According to r2SCAN+rVV10, monoclinic C₈H₂₀N₂O₂S (C2/c) has a N 2p orbital occupancy per atom of 3.9, a centre of gravity of the occupied N 2p states with respect to the top of the valence band of -4.29 eV, a S 3p orbital occupancy per atom of 1.4 and a centre of gravity of the occupied S 3p states with respect to the top of the valence band of -7.03 eV.

At the r2SCAN+rVV10 level, tetragonal Zn₂GaTe₄ (I4̄2m) shows a formation enthalpy of -0.36 eV atom⁻¹.